With transition-state theory on optB88-vdW//r2SCAN+rVV10, we obtain for the reaction Co(CO)3(NO) → Co(CO)2(NO)* + CO* on pristine (100) surface of TiN (supercell area 1.16 nm², p_gas = 10 Pa) (remark: r2SCAN+rVV10 missed its lab check on sticking probabilities; a structure isn't fully relaxed; from a constrained structure, not a true saddle; its electronic state is in doubt; the adsorbed molecule has a nearly broken bond; the product can fall back, so it assumes a further step that takes 1 s; with estimated vibrations) a log10 of the net rate per site in s⁻¹ at 150 °C, ignoring competing reactions of -1.0, a log10 of the net rate per site in s⁻¹ at 250 °C, ignoring competing reactions of -0.7, a log10 of the net rate per site in s⁻¹ at 350 °C, ignoring competing reactions of -0.5 and a log10 of the net rate per site in s⁻¹ at 450 °C, ignoring competing reactions of -1.0.
Calculations on the initial uptake of bis(ethylbenzene)molybdenum with no inhibitor on Si(100)-(2×1), with one Cl on each dimer atom versus amorphous SiO2 with 4.1 OH per nm² (precursor at 10 Pa) with transition-state theory on r2SCAN+rVV10 (no better than guessing on published processes) (remark: this method missed its lab check on sticking probabilities; first steps on ideal surfaces, not a film's selectivity; one patch of a glass that a learned potential made; the limits are for a further step that takes 1 s or no time; the slab has a lower form; this approach missed its lab check on selectivity; uptake on Cl-terminated Si is rough; uptake on SiO2 is rough) yield a log10 relative uptake rate (Cl-terminated Si vs. SiO2, 150 °C, lower limit) of -16.4, a log10 relative uptake rate (Cl-terminated Si vs. SiO2, 250 °C, lower limit) of -13.5, a log10 relative uptake rate (Cl-terminated Si vs. SiO2, 350 °C, lower limit) of -11.5, a log10 uptake rate ratio (Cl-terminated Si/SiO2, 150 °C, upper bound) of -14.9, a log10 uptake rate ratio (Cl-terminated Si/SiO2, 250 °C, upper bound) of -9.7 and a log10 uptake rate ratio (Cl-terminated Si/SiO2, 350 °C, upper bound) of -6.1.